Calculated properties

unimolecular rate theory on CCSD(T)//PBE0-D3(BJ) run on gaseous Cu(iPr-amd), 10 Pa in 100 Pa of N2, iPr-amd: N,N'-diisopropylacetamidinate (remark: the same calculation in ωB97M-V missed its lab check on main-group rates; the vapour is mostly oligomers, which may decompose faster; faster routes may be missing) finished: log10 of the total one-step unimolecular decomposition rate by way of monomers in s⁻¹ (400 °C) = -1.0